Computed values

Mg5Rh6Te in Cmmm, No. 65, (010) face, slab thickness = 6.6 Å by r2SCAN => vacuum work function 4.3 eV
Sr2Zr3O8 in C2/m, (110) surface, 16.9 Å film by BEEF-vdW (remark: doubtful: it includes the strain energy of another functional's geometry) => surface energy σ 1.0 J m-2
wurtzite gallium phosphide, bromine-for-phosphorus substitution (Br_{P}), substitution level 1/18 by LDA (remark: doubtful: it includes the strain energy of another functional's geometry) => ΔE_sub 1.8 eV
ScPtAgIn, (110) slab, thickness of about 12 Å, with substitution of the outermost Ag by Au by r2SCAN (remark: doubtful) => density of states within about 0.2 eV of the Fermi energy 0.476 states/eV per atom
Heusler Co2FeGe in Fm-3m, No. 225 by LAK => density of states within about 0.4 eV of the Fermi energy 0.210 states/eV per atom, spin polarization P close to the Fermi level 47.32 %, largest local spin magnetic moment μ_spin 3.152 Bohr magnetons
VCr8 in I4/mmm, (110) surface, 12.0 Å film by PBEsol => surface energy σ 3.6 J m-2
AuAg2In in P4/mmm, neutral Ne interstitial, 32-atom cell, from the pure elements by PBEsol => energy of formation 3.9 eV
Au3In2Bi2 in C2/m, No. 12 by r2SCAN => ΔHf -0.1 eV per atom